First-principles data

crystal	case	functional	mean frequency-normalised phonon broadening at 300 K from Boltzmann transport with the PBEsol functional [%]	4ph share of the total scattering rate of heat-carrying phonons in a PBEsol phonon BTE calculation at 300 K [%]
skutterudite CeFe4P12	temperature: 300	DFT (PBEsol)	0.3	3